Calculated properties

With SevenNet-0 (machine-learned potential), we obtain for CrHfN3V (P3m1) (remark: without LO-TO splitting) a highest Γ-point phonon frequency of 584 1/cm.